First-principles data

r²SCAN on r²SCAN+rVV10 geometries predicts that a free-standing (001) film of 6 cation layers cut from brookite (Pbca) TiO2 (indexed on a 9.2 × 5.4 × 5.1 Å cell, with 2 × (O replaced by 2 F) on each face per 50 Å² cell) (remark: not checked against measurements; these methods wrongly put other TiO2 phases below rutile) has an energy relative to the bulk rutile (P42/mnm) phase and free HF and H2O at 0 K of -62.9 meV per cation and a parent-crystal energy referenced to the bulk P42/mnm rutile phase of -28.7 meV per cation.